crystal	symmetry	case	theory	remark	result
monoclinic CaB2S4	Cc, monoclinic	neutral B(S) defect (site 2 of 4), 42-atom host supercell	PBEsol	doubtful: the result may have an error that comes from the set-up or the analysis	largest local magnetic moment (spin contribution) 0.207 μB
Sc2TeSe	P-6m2	neutral Se-on-Te antisite, 48-atom cell, from the pure elements	MS-PBEl	doubtful: it includes the strain energy of another functional's geometry	formation enthalpy -0.82 eV